Computed values

At the r²SCAN+D3(BJ)-ATM level, TlGaCl6 (R-3) shows a calculated energy gap of 1.5 eV.